Computed values

alpha-germanium, substitutional Ga dopant next to a substitutional S dopant, at the measured lattice, charge 0, spin 1/2, about C3v symmetry, nucleus: Ge with 4 Ge at 2.45 to 2.46 Å, 9.78 Å from the atom with the most spin, mean of 3 alike | r2SCAN on HSE06 geometries (remark: the cell is far too small for this state; sensitive to the k-mesh; rough, as it's sensitive to the k-mesh; the isotropic part lacks core polarization) | ⁷³Ge Fermi contact hyperfine interaction: -7.34 MHz | uniaxial part (A∥ − A_iso)/2 of the Ge-73 hyperfine tensor: -0.13 MHz